DFT results

Q: What does r2SCAN+rVV10 give for trigonal ScGe$_{3}$As$_{5}$ in No. 156?
A: The V/N is 22.5 Å³/atom.

Q: What does r²SCAN give for Na2Mg3Pb2 in P42/mcm?
A: The net spin moment is 0.00 μB per atom.

Task: estimate the r²SCAN result for NbFeB in P-62m.
Answer: calculated density 7.94 g/cm^3, energy above the convex hull of competing phases 62 meV atom⁻¹, energy of cohesion 6.27 eV/atom and Fermi-level density of states 0.40 per eV per atom

Q: What does HSE06 give for tetragonal Ba$_{4}$Mn$_{2}$ScSbO$_{10}$F in No. 109?
A: The calculated smallest direct gap is 2.45 eV.

Task: estimate the r²SCAN result for orthorhombic Ac$_{2}$Pd$_{2}$O$_{5}$ in No. 46.
Answer: formation enthalpy -2.12 eV/atom

Q: What does r²SCAN give for monoclinic CsRbSrSi$_{4}$ in No. 4?
A: The calculated density is 2.95 g/cm^3, the energy above the convex hull of competing phases is 45 meV atom⁻¹ and the energy of cohesion is 3.35 eV/atom.

Q: What does HSE06 give for tetragonal ordered MgSe$_{0.2}$S$_{0.8}$ in No. 139?
A: The calculated electronic band gap is 3.51 eV.

Task: estimate the r²SCAN result for the (001) surface of FePd6AlB in P4 (another cut).
Answer: γ$_{surf}$ 1.68 J m-2

Task: estimate the r2SCAN+U+rVV10 result for monoclinic YCoTiI$_{7}$ in No. 5.
Answer: calculated electronic band gap 1.15 eV

Q: What does r²SCAN give for cubic Hf$_{3}$P$_{4}$ in No. 220?
A: The V/N is 17.1 Å³/atom.

Task: estimate the LDA result for Li3FeN2 in Ibam.
Answer: bulk modulus K 114 GPa

Q: What does r²SCAN give for tetragonal Ac$_{8}$Ru$_{4}$O$_{19}$ in No. 81?
A: The V/N is 16.4 Å³/atom.

Task: estimate the r²SCAN result for L12-ordered CrPt$_{3}$ (111).
Answer: work function 5.23 eV

Q: What does r²SCAN give for the (10-11) surface of Mg3InN3 in R3m?
A: The γ$_{surf}$ is 1.29 J m-2.

Task: estimate the r2SCAN+rVV10 result for tetragonal copper thiophosphate in No. 121 (spin-paired calculation).
Answer: calculated density 4.28 g/cm^3 and energy of cohesion 3.90 eV/atom

Task: estimate the r²SCAN result for monoclinic barium dimolybdate in No. 14.
Answer: formation enthalpy -2.44 eV/atom

Q: What does r2SCAN+rVV10 give for hexagonal Ca$_{5}$P$_{3}$ (10$\bar{1}$2) in No. 193?
A: The γ$_{surf}$ is 0.83 J m-2.

Task: estimate the r2SCAN+U result for Ni6FeO7 in C2.
Answer: calculated electronic band gap 1.91 eV

Task: estimate the r²SCAN result for tetragonal FeCo$_{2}$ in No. 139.
Answer: net spin moment 2.19 μB per atom

Task: estimate the r²SCAN result for GdZrO4 in P-1.
Answer: calculated density 7.00 g/cm^3, energy above the convex hull of competing phases 81 meV atom⁻¹ and energy of cohesion 6.89 eV/atom

Task: estimate the r2SCAN+rVV10 result for orthorhombic RuV$_{2}$O$_{7}$ in No. 74.
Answer: V/N 14.5 Å³/atom

Q: What does PBEsol+DMFT at 600 K with a fixed double counting give for Nb3Fe2CoC in Fd-3m (double counting: fixed, bands: pbesol, kelvin: 600)?
A: The magnetic-ion share of the DMFT DOS at the gap edge where that share is smaller (0 if gapless or if a wide band sets the gap) is 0.00 %.

Q: What does r2SCAN+U give for LiCu3O4 in C2/m?
A: The formation enthalpy is -0.98 eV/atom.

Task: estimate the r2SCAN+U result for cubic CaMo$_{2}$O$_{4}$ in No. 227.
Answer: spin-spiral stabilization energy relative to the most stable collinear configuration 0.0 meV per magnetic atom, canting angle from collinear alignment of the spin spiral's closest spins that rotate relative to each other 0.00 deg and spin-spiral rotation angle per unit length 0 ° per nm